DFT results

At the r²SCAN ΔSCF level, a Ga atom (neighbours O at 1.81, 1.83, 1.86 and 1.94 Å; nearest metal Zn at 2.90 Å; 2.38 Å from the defect) at interstitial H (charge +1; as a hydroxyl; nearest metals Ga at 2.4 Å, Ga at 2.6 Å, Zn at 2.7 Å, Zn at 2.9 Å and In at 3.2 Å) in a-InGaZnO4 at a low density of 4.75 g/cm³ (remark: not checked against measurements; a learned potential made the glass; without the cell's charged background, about 0.2 eV higher per unit of positive charge) shows a Ga 2p core-level binding energy shift relative to the Ga average in the defect-free film of 0.38 eV.

According to r²SCAN ΔSCF, a Ga atom (with a share of the trapped electrons; neighbours O at 1.88, 1.92 and 1.93 Å; nearest metal Ga at 2.57 Å; 1.58 Å from the defect) at an O vacancy (charge 0; the missing O was bonded to 3 Ga; nearest metals Ga at 1.6 Å, Ga at 1.7 Å, Ga at 2.4 Å, Ga at 2.8 Å and Zn at 3.1 Å) in amorphous Ga-Zn oxide (Ga:Zn = 2:1) (remark: not checked against measurements; a learned potential made the glass; includes a lasting rearrangement of the glass) has a Ga 2p core-level binding energy shift relative to the Ga average in the defect-free film of -1.20 eV.

According to r²SCAN ΔSCF, a Ga atom (neighbours O at 1.84, 1.88, 1.95, 1.97 and 2.09 Å; nearest metal Zn at 2.96 Å) in amorphous oxide with a metal composition of In:Ga:Zn = 2:1:2 (defect-free, quenched sample 4) (remark: not checked against measurements; a learned potential made the glass) has a Ga 2p core-level binding energy shift relative to the Ga average in the defect-free film of -0.11 eV.

At the PBEsol ΔSCF on r²SCAN geometries level, the complex formed by a hydrogen interstitial defect and an oxygen interstitial in monoclinic Ga2O3 (charge +1, on the O site with 3 Ga at 1.84 to 1.94 Å, atom: Ga with 4 O at 1.81 to 1.95 Å, 2.2 Å from the defect) (remark: such values missed their lab check, which had only other elements) shows a Ga 2p core-level shift relative to the same site in the perfect crystal of 0.69 eV and a Ga 2p binding energy minus its site-averaged value in the defect-free lattice of 0.76 eV.

At the HSE06 ΔSCF on r²SCAN geometries level, a Ga atom (with a share of the trapped electrons; neighbours O at 1.85, 1.85 and 1.97 Å; nearest metal Ga at 2.51 Å; 1.62 Å from the defect) at an O vacancy (charge 0; the missing O was bonded to 3 Ga; nearest metals Ga at 1.4 Å, Ga at 1.6 Å, Ga at 2.1 Å, Ga at 2.8 Å and Ga at 3.4 Å) in amorphous oxide with a metal composition of In:Ga:Zn = 1:4:1 (remark: not checked against measurements; a learned potential made the glass) shows a Ga 2p core-level binding energy shift relative to the Ga average in the defect-free film of -0.99 eV.

At the r²SCAN ΔSCF level, a Ga atom (with a share of the trapped electrons; neighbours O at 1.87, 1.90 and 1.97 Å; nearest metal In at 2.75 Å; 1.62 Å from the defect) at an O vacancy (charge 0; the missing O was bonded to 2 In and 1 Ga; nearest metals Ga at 1.6 Å, In at 1.9 Å, In at 2.4 Å, Ga at 3.0 Å and Ga at 3.4 Å) in amorphous In-Ga-O with In:Ga = 1:2 (remark: not checked against measurements; a learned potential made the glass) shows a Ga 2p core-level binding energy shift relative to the Ga average in the defect-free film of -0.34 eV.

According to HSE06 ΔSCF on r²SCAN geometries, a Ga atom (neighbours O at 1.88, 1.91, 1.97, 2.00 and 2.15 Å; nearest metal Zn at 2.89 Å) in amorphous oxide with a metal composition of In:Ga:Zn = 1:1:2 (defect-free, quenched sample 3) (remark: not checked against measurements; a learned potential made the glass) has a Ga 2p core-level binding energy shift relative to the Ga average in the defect-free film of 0.42 eV.

At the r²SCAN ΔSCF level, a Ga atom (with a share of the trapped electrons; neighbours O at 1.90, 1.92 and 1.93 Å; nearest metal Ga at 2.57 Å; 1.55 Å from the defect) at an O vacancy (charge 0; the missing O was bonded to 2 Ga and 1 Zn; nearest metals Ga at 1.5 Å, Ga at 1.8 Å, Zn at 2.7 Å, Ga at 3.4 Å and Zn at 3.5 Å) in amorphous oxide with a metal composition of In:Ga:Zn = 1:3:2 (remark: not checked against measurements; a learned potential made the glass) shows a Ga 2p core-level binding energy shift relative to the Ga average in the defect-free film of -0.27 eV.

According to r²SCAN ΔSCF, a Ga atom (neighbours O at 1.81, 1.84, 1.86 and 1.86 Å; nearest metal In at 3.04 Å) in amorphous oxide with a metal composition of In:Ga:Zn = 4:2:3 (defect-free, quenched sample 2) (remark: not checked against measurements; a learned potential made the glass) has a Ga 2p core-level binding energy shift relative to the Ga average in the defect-free film of 0.04 eV.

At the PBEsol ΔSCF on HSE06 geometries level, a Ga atom (bonded to 3 O at 1.80 to 1.83 Å and 1 N at 1.98 Å; 1.2 Å into the amorphous SiO2 from the interface at the N face (000-1) of GaN) in a stack of SiO2 on the polar planes of GaN (remark: atoms' shifts narrowly missed their lab check; one small model of the interface; includes this model's interface dipole) shows a Ga 2p binding energy shift relative to the average inside the GaN layer of 0.21 eV, an initial-state Ga 2p binding-energy shift with respect to the average line position in the GaN interior of -0.67 eV and a final-state term of ΔEB(Ga 2p) relative to the mean line in the GaN interior of 0.88 eV.

According to HSE06 ΔSCF, a Ga atom (bonded to 4 N at 1.93 to 1.95 Å; 2.4 Å from the defect's centre; 6.1 Å into the GaN from the interface at the Ga face (0001) of GaN) at interstitial H (charge +1; 5.4 Å into the GaN from the interface at the N face (000-1) of GaN) in a stack of coherently strained Al0.25Ga0.75N on GaN(0001) (remark: atoms' shifts narrowly missed their lab check; one small model of the interface; the alloy is an ordered stand-in) has a XPS binding-energy shift of Ga 2p from the same atom's defect-free value of 0.41 eV.

According to r²SCAN ΔSCF, a Ga atom (with a share of the trapped electrons; neighbours O at 1.95, 1.97, 1.99 and 2.17 Å; nearest metal Ga at 2.48 Å; 2.61 Å from the defect) at interstitial H (charge -1; as a hydroxyl; nearest metals Ga at 2.3 Å, Zn at 2.4 Å, Ga at 2.5 Å, Ga at 2.6 Å and Ga at 2.7 Å) in amorphous Ga-Zn-O with Ga:Zn = 5:1 (remark: not checked against measurements; a learned potential made the glass; metals trap two of the electrons, and in HSE06 such forms are almost never as stable as charge +1; includes a lasting rearrangement of the glass; without the cell's charged background, about 0.2 eV higher per unit of positive charge) has a Ga 2p core-level binding energy shift relative to the Ga average in the defect-free film of 0.06 eV.

According to LAK ΔSCF on r²SCAN geometries, a Ga atom (with a share of the trapped electrons; neighbours O at 1.85, 1.98, 2.03 and 2.05 Å; nearest metal Ga at 2.55 Å; 2.21 Å from the defect) at an O vacancy holding one H (charge -1; as H on metal; the missing O was bonded to 3 Ga; nearest metals Ga at 2.1 Å, Ga at 2.2 Å, Ga at 2.3 Å, Ga at 3.1 Å and Ga at 3.7 Å) in amorphous In-Ga-O with In:Ga = 1:5 (remark: not checked against measurements; a learned potential made the glass; metals trap two of the electrons, and in HSE06 such forms are almost never as stable as charge +1; includes a lasting rearrangement of the glass; without the cell's charged background, about 0.2 eV higher per unit of positive charge) has a Ga 2p core-level binding energy shift relative to the Ga average in the defect-free film of -0.46 eV.

At the PBEsol ΔSCF on HSE06 geometries level, a Ga atom (bonded to 4 O at 1.83 to 1.95 Å; 2.5 Å from the defect's centre; 5.1 Å into the amorphous InGa3Zn2O8 from the interface) at an O vacancy (charge 0; 4.1 Å into the amorphous InGa3Zn2O8 from the interface) in a stack of amorphous HfO2 on amorphous InGa3Zn2O8 (remark: atoms' shifts narrowly missed their lab check; one small model of the interface; includes a wider rearrangement of the stack) shows a Ga 2p XPS peak shift toward higher binding energy from the average position inside the amorphous InGa3Zn2O8 before the defect is introduced of 0.24 eV, a Ga 2p initial-state shift with respect to the average binding energy in the interior of the amorphous InGa3Zn2O8 without the defect of 0.41 eV and a Ga 2p final-state shift, referenced to the mean peak position in the interior of the pristine amorphous InGa3Zn2O8 of -0.17 eV.

At the HSE06 ΔSCF on r²SCAN geometries level, a Ga atom (with a share of the trapped electrons; neighbours O at 1.88, 1.88 and 1.90 Å; nearest metal In at 2.77 Å; 1.32 Å from the defect) at an O vacancy (charge 0; the missing O was bonded to 2 In, 1 Ga and 1 Zn; nearest metals Ga at 1.3 Å, In at 2.0 Å, In at 2.4 Å, Zn at 2.5 Å and In at 3.5 Å) in amorphous In-Ga-Zn oxide (In:Ga:Zn = 4:1:1) (remark: not checked against measurements; a learned potential made the glass) shows a Ga 2p core-level binding energy shift relative to the Ga average in the defect-free film of -0.10 eV.

According to LAK ΔSCF on r²SCAN geometries, a Ga atom (with a share of the trapped electrons; neighbours O at 1.90, 1.91 and 1.99 Å; nearest metal In at 2.60 Å; 4.14 Å from the defect) at interstitial H (charge -1; as a hydroxyl; nearest metals In at 2.4 Å, In at 2.5 Å, In at 2.6 Å, Ga at 2.8 Å and In at 3.1 Å) in amorphous In-Ga-O with In:Ga = 2:1 (remark: not checked against measurements; a learned potential made the glass; the structure isn't a minimum in HSE06; it may ionize in a larger cell; metals trap two of the electrons, and in HSE06 such forms are almost never as stable as charge +1; without the cell's charged background, about 0.2 eV higher per unit of positive charge) has a Ga 2p core-level binding energy shift relative to the Ga average in the defect-free film of -0.81 eV.

According to HSE06 ΔSCF, a Ga atom (bonded to 5 O at 1.88 to 2.08 Å; 0.4 Å into the β-Ga2O3 from the interface) in a stack of amorphous Al2O3 on β-Ga2O3(-201) (remark: atoms' shifts narrowly missed their lab check; one small model of the interface; the glass has partly ordered) has a Ga 2p CLS vs. the average BE in the β-Ga2O3 interior of -0.01 eV.

At the HSE06 ΔSCF on r²SCAN geometries level, a metal with a share of the trapped electrons at an O vacancy (charge 0) in amorphous oxide with a metal composition of In:Ga:Zn = 5:1:6 (remark: not checked against measurements; a learned potential made the glass; some sites may ionize in a larger cell; some sites include a lasting rearrangement of the glass) shows a mean Ga 2p core-level binding-energy shift over 6 Ga sites (relative to the Ga mean in the defect-free film) of -0.56 eV, a minimum Ga 2p core-level binding-energy shift over 6 Ga sites (relative to the Ga mean in the defect-free film) of -1.03 eV, a Ga 2p binding energy minus its mean over Ga atoms in the defect-free film, highest of 6 sites where the atom in question is Ga of -0.36 eV, a 1-standard-deviation spread of the Ga 2p XPS chemical shift over the 6 sites at which that atom is gallium of 0.25 eV, a mean In 3d core-level binding-energy shift over 15 In sites (relative to the In mean in the defect-free film) of -0.34 eV and a minimum In 3d core-level binding-energy shift over 15 In sites (relative to the In mean in the defect-free film) of -0.91 eV.

At the r²SCAN ΔSCF level, a Ga atom (neighbours O at 1.89, 1.90, 1.94 and 2.08 Å; H at 1.64 Å; nearest metal Zn at 2.76 Å; 1.64 Å from the defect) at interstitial H (charge -1; as H on metal; nearest metals Ga at 1.6 Å, Zn at 1.9 Å, Ga at 2.5 Å, Zn at 3.2 Å and Zn at 3.5 Å) in amorphous oxide with a metal composition of In:Ga:Zn = 1:3:6 (remark: not checked against measurements; a learned potential made the glass; usually not the lowest form at this charge; without the cell's charged background, about 0.2 eV higher per unit of positive charge) shows a Ga 2p core-level binding energy shift relative to the Ga average in the defect-free film of -0.49 eV.

At the HSE06 ΔSCF on r²SCAN geometries level, a Ga atom (neighbours O at 1.82, 1.85, 1.85 and 1.93 Å; nearest metal In at 3.16 Å) in amorphous In-Ga-O with In:Ga = 3:1 (defect-free, quenched sample 3) (remark: not checked against measurements; a learned potential made the glass) shows a Ga 2p core-level binding energy shift relative to the Ga average in the defect-free film of 0.05 eV.

At the HSE06 ΔSCF on r²SCAN geometries level, a silicon-for-nitrogen substitution in hexagonal GaN (charge -1, atom: Ga with 3 N at 1.96 Å and 1 Si at 2.19 Å, 2.2 Å from the defect) (remark: such values missed their lab check, which had only other elements) shows a Ga 2p XPS chemical shift relative to the defect-free host of -1.03 eV.